DFT results

Formula  Symmetry  Theory  Bulk modulus [GPa]
Cu3O4  P4/m, no. 83  r²SCAN+U  47